crystal  symmetry  theory  average volume per atom [Å³ per atom]
Ca4Co  Pm-3m  r²SCAN+rVV10  33.5
Pt2AuZn3  P4/mmm, tetragonal  MACE-MPA-0 (machine-learned potential)  15.1
HgSb2S4  C2/m, monoclinic  vdW-DF-C09  23.9
ZrTiN2  P-6m2  DFT (PBEsol)  10.6